1. ZnPdP (F-43m, #216): rMS-RPBEl atomic volume 16 Å^3/atom